Simulation summary

With HISS, we obtain for KY₂MnO₅ [Immm] a magnetic moment per atom of 0.44 Bohr magnetons per atom. With DFT (PBEsol), we obtain for CrCoNi₂S₄ [P4̄2m] a magnetic moment per atom of 0.26 Bohr magnetons per atom. With r2SCAN+SOC, we obtain for the (101̄0) face of MnSe (manganese selenide) [P6₃mc] (3.6 Å slab) (remark: not the ground state) a magnetic moment per atom of 2.50 Bohr magnetons per atom. Measurements on Ni3Fe (Pm-3m) find a saturation moment per atom of 1.2 μB (Cu3Au type, 0 K, ordered state). Calculations on L12 Ni₃Fe [Pm3̄m] with TM yield a magnetic moment per atom of 1.23 Bohr magnetons per atom. With r2SCAN+rVV10, we obtain for a LiFeSn₂O₆(001) slab [C2/c] (11.0 Å slab) (remark: not the ground state) a magnetic moment per atom of 0.50 Bohr magnetons per atom. With DFT (r2SCAN), we obtain for a SrV₃O₈(110) slab [C2/m] (4.7 Å slab) a magnetic moment per atom of 0.08 Bohr magnetons per atom. Calculations on the (110) surface of Fe3CoPt4 [P4/mmm] (5.7 Å film) with WC yield a magnetic moment per atom of 1.66 Bohr magnetons per atom. Calculations on a TaFe₂Pt(100) slab [I4̄m2] (3.7 Å slab) with hybrid DFT (HSE06) yield a magnetic moment per atom of 1.17 Bohr magnetons per atom. With DFT (r2SCAN), we obtain for a (100) slab of Mn₅Ge (slab thickness of about 7 Å) a magnetic moment per atom of 2.34 Bohr magnetons per atom. Calculations on UAs (uranium arsenide) [Pm3̄m] with DFT (r2SCAN) yield a magnetic moment per atom of 1.47 Bohr magnetons per atom. Calculations on Ti₂IrO₅ [C2/m] with vdW-DF2 yield a magnetic moment per atom of 0.12 Bohr magnetons per atom. Calculations on a sheet of MnC2O6 [R-3] (1 layer) with HISS yield a magnetic moment per atom of 0.33 Bohr magnetons per atom. Calculations on a NiCu(101̄1) slab [R3̄m] (8.5 Å slab) with hybrid DFT (HSE06) yield a magnetic moment per atom of 0.43 Bohr magnetons per atom. Calculations on the (100) surface of TaCoNi [I4mm] (7.8 Å film) with DFT (PBEsol) yield a magnetic moment per atom of 0.11 Bohr magnetons per atom. With WC, we obtain for Fe₃CoNi₆ [P2₁/m] a magnetic moment per atom of 1.38 Bohr magnetons per atom. Calculations on BaVSn₂F₈ [P1̄] with r2SCAN+D3(BJ)-ATM yield a magnetic moment per atom of 0.25 Bohr magnetons per atom.